1. CsAsH (No. 12): r2SCAN+rVV10 volume per atom 28 Å3/atom
2. manganese plutonium chloride MnPuCl6 (No. 12): r2SCAN+U+rVV10 volume per atom 26 Å3/atom